Task: estimate the PET-MAD-S 1.6 (machine-learned potential) result for Sc2PSe [Pmmn, no. 59].
Answer: ΔE_f -1.82 eV per atom

Q: What does MACE-MPA-0 (machine-learned potential) give for WMnFeGa [P-43m]?
A: The volume is 13.0 Å^3/atom.

Q: What does r2SCAN+rVV10 give for TiPt2Se5Te [P3m1, no. 156]?
A: The ΔE_f is -0.65 eV per atom.

Task: estimate the MACE-MPA-0 (machine-learned potential) result for AlInPSb [Pm].
Answer: ΔE_f -0.24 eV per atom

Task: estimate the r2SCAN+D3(BJ) result for nitrogen [P6_3/mmc, no. 194] (at 0.5 GPa).
Answer: volume 18.2 Å^3/atom

Q: What does LDA give for CaCdO2 [P4/mmm] (remark: doubtful: it includes the strain energy of another functional's geometry)?
A: The ΔE_f is -2.29 eV per atom.

Q: What does r²SCAN give for an isolated sheet of WMoS3Se (uniaxially strained in-plane by -2%, normal to a shortest lattice vector)?
A: The lowest zone-center optical phonon frequency (negative if imaginary) is 130.4 cm^-1.

Q: What does r2SCAN+D3(BJ) give for Zr2Pt2Se5Te3 [P3m1, no. 156] ((0001) biaxial strain, ε = +1.2%)?
A: The density of states within about 0.4 eV of the Fermi energy is 0.294 states/eV per atom, the E(ε) − E(0) is 2.998 meV/atom and the avg. in-plane stress (+ = tension) is 1.650 GPa.

Q: What does HSE06 give for TiZrBi [P4/nmm, no. 129] (with the lattice vectors of ScZrBi)?
A: The computed band gap is 0.00 eV.

Task: estimate the HSE06 result for NbSnPtTe6 [R3, no. 146] ((0001) biaxial strain, ε = -2%).
Answer: computed band gap 0.00 eV

Q: What does rSCAN give for K5AuBi2 [R-3m] (remark: doubtful: it includes the strain energy of another functional's geometry)?
A: The ΔE_f is -0.51 eV per atom.

Task: estimate the BLYP result for BeCd4S5 [I-4, no. 82] ((001) biaxial strain, ε = +1.5%).
Answer: computed band gap 1.49 eV